First-principles data

* (11-20)-oriented Co2 Cu2 In3 Sb3 surface (space group P3m1), 6.2 Å thin film: BEEF-vdW density of states within about 0.2 eV of the Fermi level 0.485 states/eV per atom
* Ca2FeMoO6 (space group P21/c), (010) surface, 11.0 Å film: PBEsol density of states within about 0.2 eV of the Fermi level 0.238 states/eV per atom, spin polarisation near the Fermi level -90.50 %, largest spin moment on one atom 3.414 μB
* (1 0 1)-oriented Au1 Cu4 Sc5 surface (space group P4/mmm), 12.7 Å thin film: SCAN+rVV10 density of states within about 0.2 eV of the Fermi level 0.679 states/eV per atom
* tetragonal CeC2 (space group I4/mmm), (110) surface, 15.7 Å film: LDA (remark: doubtful: the average over energy may be far from the value at the Fermi level itself, and can even change the other way) density of states within about 0.2 eV of the Fermi level 2.289 states/eV per atom
* (1 1 0)-oriented Mg1 Rh1 Sc1 Zn1 surface (space group F-43m), 4.5 Å thin film: LDA density of states within about 0.2 eV of the Fermi level 0.984 states/eV per atom
* CoGaGe (space group P4/nmm), (100) surface, 5.9 Å film: LDA density of states within about 0.2 eV of the Fermi level 0.882 states/eV per atom, largest spin moment on one atom 0.004 μB
* Pt1 Se2 Te2 Zr1 (space group Cm): r2SCAN density of states within about 0.2 eV of the Fermi level 0.170 states/eV per atom
* Y2CuAl3 (space group P3m1), (11-20) surface, 6.6 Å film: r2SCAN density of states within about 0.2 eV of the Fermi level 0.689 states/eV per atom
* NiSi2P3 (space group Imm2), (100) surface, 7.0 Å film: PBEsol (remark: doubtful) density of states within about 0.2 eV of the Fermi level 0.159 states/eV per atom
* ZrNb2CrC4 (space group R3m), (11-20) surface, 6.3 Å film: PBEsol density of states within about 0.2 eV of the Fermi level 0.437 states/eV per atom, largest spin moment on one atom 0.000 μB
* (11-20)-oriented N1 Pd1 Ti2 surface (space group P6_3/mmc), 4.4 Å thin film: r2SCAN density of states within about 0.2 eV of the Fermi level 0.755 states/eV per atom
* (1 0 0)-oriented Ag1 Al4 Co2 Ni1 surface (space group Cmmm), 6.0 Å thin film: HSE06 density of states within about 0.2 eV of the Fermi level 0.330 states/eV per atom
* Mg2GaAl2 (space group P2/m): LDA density of states within about 0.2 eV of the Fermi level 0.392 states/eV per atom
* Ga3 La1 (space group C2/m): LDA density of states within about 0.2 eV of the Fermi level 0.227 states/eV per atom
* Bi1 Fr3, (110) film, about 10 Å thick, with cesium in place of the outermost francium: r2SCAN density of states within about 0.2 eV of the Fermi level 0.481 states/eV per atom
* (0 1 0)-oriented Se3 V2 surface (space group P2_1/m), 9.8 Å thin film: PBEsol density of states within about 0.2 eV of the Fermi level 0.631 states/eV per atom
* MgPtSn (space group P-62m), (10-10) surface, 4.3 Å film: HSE06 (remark: doubtful) density of states within about 0.2 eV of the Fermi level 0.281 states/eV per atom
* (1 0 1)-oriented Pt4 Ta1 surface (space group I4/m), 13.3 Å thin film: PBEsol density of states within about 0.2 eV of the Fermi level 0.858 states/eV per atom
* Ag2 Ca1 Mg5 (space group Immm): rMS-RPBEl density of states within about 0.2 eV of the Fermi level 0.478 states/eV per atom
* (0 1 0)-oriented Al6 Mo1 Nb1 surface (space group C2/m), 7.7 Å thin film: HSE06 density of states within about 0.2 eV of the Fermi level 0.267 states/eV per atom, spin polarisation near the Fermi level -6.56 %, largest spin moment on one atom 0.061 μB
* (0 0 1)-oriented Cr1 W1 surface (space group P4/nmm), 6.0 Å thin film: HSE06 density of states within about 0.2 eV of the Fermi level 0.767 states/eV per atom
* PdV2S2Se4 (space group C2/m), sheet, 1 layer: HSE06 density of states within about 0.2 eV of the Fermi level 0.151 states/eV per atom
* Ag2Te2S (space group C2/m), (010) surface, 8.5 Å film: PBEsol density of states within about 0.2 eV of the Fermi level 0.359 states/eV per atom
* HfSi, (001) film, about 8 Å thick: r2SCAN density of states within about 0.2 eV of the Fermi level 0.713 states/eV per atom
* (1 1 0)-oriented In1 Nb8 surface (space group I4/mmm), 20.8 Å thin film: rMS-RPBEl density of states within about 0.2 eV of the Fermi level 1.101 states/eV per atom
* TiCoAl (space group I4mm), (100) surface, 5.6 Å film: PBEsol+SOC density of states within about 0.2 eV of the Fermi level 1.176 states/eV per atom, largest spin moment on one atom 0.901 μB, largest orbital moment on one atom, in size 0.070 μB
* (0 0 1)-oriented Co1 Pd2 surface (space group I4/mmm), 11.1 Å thin film: SOGGA density of states within about 0.2 eV of the Fermi level 1.104 states/eV per atom, spin polarisation near the Fermi level -66.81 %, largest spin moment on one atom 2.060 μB
* (0 0 1)-oriented Co1 Ni2 Sn4 surface (space group C2/m), 5.0 Å thin film: r2SCAN (remark: doubtful) density of states within about 0.2 eV of the Fermi level 0.649 states/eV per atom
* (0 1 0)-oriented Sc5 Sn1 Te5 surface (space group C2/m), 8.7 Å thin film: HSE06 density of states within about 0.2 eV of the Fermi level 0.340 states/eV per atom
* Er1 Os2 Si2 (space group I4/mmm): HSE06 density of states within about 0.2 eV of the Fermi level 0.475 states/eV per atom, spin polarisation near the Fermi level -7.27 %, largest spin moment on one atom 3.040 μB [lab value: ordered moment = 8.24 μB (for Er)]
* Fe9 Ge1 (space group C2/m): HSE06 density of states within about 0.2 eV of the Fermi level 0.426 states/eV per atom, spin polarisation near the Fermi level -47.66 %, largest spin moment on one atom 2.967 μB
* (10-10)-oriented NiAs-type PdTe surface, 3.6 Å thin film: r2SCAN density of states within about 0.2 eV of the Fermi level 0.591 states/eV per atom